formula  symmetry  system  theory  remark  work function [eV]
FeZn₂  I4/mmm, no. 139  (110) facet, t_film = 7.3 Å  DFT (PBEsol)  -  4.4
Rh5CuAl4  P4/mmm  (110) surface, 6.3 Å film  r2SCAN meta-GGA  -  4.8
CrPd₄  I4/m, no. 87  (110) facet, t_film = 8.6 Å  DFT (PBEsol)  not the ground state  4.8
Ca₃CuN₂O  P4/mmm, no. 123  (110) facet, t_film = 9.8 Å  DFT (PBEsol)  -  3.4
Y₂PdAs₂  P6₃mc, no. 186  (10-10) facet, t_film = 14.7 Å  v2-sregTM  -  3.7
In₂GaPSb₂  I-4m2, no. 119  (100) facet, t_film = 6.6 Å  DFT (PBEsol)  doubtful  4.6
Ba₃Ag₂Sn₂  C2/m, no. 12  (010) facet, t_film = 9.9 Å  r2SCAN+SOC  -  2.6
TaSnPtS6  -  sheet  TM  doubtful  5.2
Ca₂Al₃  Fdd2, no. 43  (100) facet, t_film = 5.1 Å  HSE06 hybrid DFT  -  2.7
TmHg  Pm-3m  (110) surface, 5.2 Å film  optPBE-vdW  -  3.5
Ba₂ZnIn  Fm-3m, no. 225  (110) facet, t_film = 11.6 Å  DFT (PBEsol)  -  2.6
tungsten difluoride dioxide  -  two-dimensional structure  rVV10+SOC  -  9.2
Zr₄CN₃  P4/mmm, no. 123  (110) facet, t_film = 9.2 Å  DFT-LDA  -  2.9
SrCuNiP₂  I-4m2, no. 119  (100) facet, t_film = 12.0 Å  rMS-RPBEl  -  3.2
MnCo  Pmma, no. 51  (100) facet, t_film = 7.8 Å  DFT-LDA  -  5.6
ZrAg₂  I4/mmm, no. 139  (100) facet, t_film = 5.3 Å  DFT (PBEsol)  -  4.1
Pd₆ZnIn₅  C2/m, no. 12  (010) facet, t_film = 6.8 Å  HISS  doubtful: the k-mesh, or the interpolation on it, may be too coarse  4.5
Mg₅VO₆  C2/m, no. 12  (010) facet, t_film = 4.5 Å  LDA+U  doubtful  2.5
LaOsGe₃  I4mm, no. 107  (100) facet, t_film = 17.7 Å  WC  -  4.0
MoSi3C4  Cm  (010) surface, 6.1 Å film  DFT-LDA  -  4.7
ordered GaP₀.₅Sb₀.₅  -  slab model of the (010) surface, ~7 Å thick ({11-20} of the parent hexagonal lattice), outermost Ga replaced by B  MGGAC  -  5.5
Mg₅In₆Al  Immm, no. 71  (001) facet, t_film = 13.6 Å  HSE06 hybrid DFT  -  4.0
ScHf₂Zn₉  -  slab model of the (100) surface, approximately 8 Å thick, indexed in the unit cell of the ordered structure  DFT (PBEsol)  -  4.2
YScSi  I4/mmm, no. 139  (100) facet, t_film = 8.3 Å  r2SCAN meta-GGA  -  3.3